Computed values

1. surface reaction PFO_ads → PO_ads + F_ads on single-crystal Ru(0001): harmonic transition-state theory on RPBE//rev-vdW-DF2 log₁₀ of the forward rate constant kf (s⁻¹) at 200 °C 5.2, log₁₀ of the forward rate constant kf (s⁻¹) at 300 °C 6.7, log₁₀ of the forward rate constant kf (s⁻¹) at 400 °C 7.7, lg(k_rev/s⁻¹) at 300 °C, site-normalised, unit coverages 7.1